| crystal | space group | system | theory | band gap calculated with r²SCAN+U+V [eV] |
|---|---|---|---|---|
| Cr4NbN5 | P-6m2, #187 | element: Cr | r²SCAN+U+V (U and V by linear response) | 0.64 |